Computed values

| crystal | space group | system | method | remark | result |
|---|---|---|---|---|---|
| TiTaNbN3 | P3m1 | - | PBE | - | DOS near E$_F$ (about ±0.2 eV) 0.436 states/eV per atom |
| Mn$_2$P | #189 | NSP calculation | r2SCAN | - | DOS near E$_F$ (about ±0.2 eV) 1.082 states/eV per atom |
| TiHfSi4 | F222 | - | PBEsol | - | DOS near E$_F$ (about ±0.2 eV) 0.339 states/eV per atom |
| O$_4$SeV$_2$ | #12 | 6 GPa | LDA | - | DOS near E$_F$ (about ±0.2 eV) 0.670 states/eV per atom |
| Ti4IrPd3 | P4/mmm | - | SCAN | - | DOS near E$_F$ (about ±0.2 eV) 1.175 states/eV per atom |
| Co$_2$GeSi | #31 | constrained to the Pt$_2$GeSi lattice | r2SCAN | - | DOS near E$_F$ (about ±0.2 eV) 0.811 states/eV per atom |
| HfN$_3$RuTi | #44 | constrained to the HfZrTiN$_3$ lattice | PBE | - | DOS near E$_F$ (about ±0.2 eV) 0.308 states/eV per atom |
| Co$_6$TaTi | #123 | applied [110]–[001] shear of +1.12% | PBEsol | - | DOS near E$_F$ (about ±0.2 eV) 1.070 states/eV per atom |
| CoNi$_2$Pt$_2$Si$_4$ | #156 | - | LDA | - | DOS near E$_F$ (about ±0.2 eV) 0.483 states/eV per atom |
| N$_2$TiZr | #187 | - | PBEsol | - | DOS near E$_F$ (about ±0.2 eV) 0.657 states/eV per atom; ⟨v$_F$⟩ 2.750 10⁵ m/s; spin polarization near E$_F$ 18.02 %; maximum spin magnetic moment on a single atom 0.247 μ_B |
| BaCd2S3 | Cmmm | - | PBE | - | DOS near E$_F$ (about ±0.2 eV) 0.088 states/eV per atom |
| LiSiY | #189 | constrained to the YAgSi lattice | PW91 | doubtful | DOS near E$_F$ (about ±0.2 eV) 0.102 states/eV per atom |